compound; symmetry; system; functional; workfunction [eV]
Hf2Al5Si; P-4m2; (113) surface; r2SCAN; 4.06
Sc2Zr3Te6; P-31m; (10-11) surface; r2SCAN+rVV10; 3.79